Ru(0001) surface with a 1/4 ML p(2×2) oxygen adlayer in hcp hollow sites, surface O atom (bonded to 3 Ru, and to Hf of the adsorbate; 0.2 Å above the adsorbate-free surface's top heavy atom) beside reacted HfCp2Me2 (split into C11H13Hf (on O) and CH3 (on Ru)), areal coverage of 0.99 per square nanometer | r²SCAN+rVV10 (remark: other products may be lower) | d_min(O–Ru) 2.10 Å | longest O–Ru bond length 2.15 Å | O–Hf bond length to the adsorbate 2.08 Å
bare RuO2(110) surface, surface O atom (bonded to 3 Ru; 3.2 Å below the surface's top heavy atom; one of 6 alike) | r²SCAN+rVV10 | d_min(O–Ru) 1.85 Å | longest O–Ru bond length 1.99 Å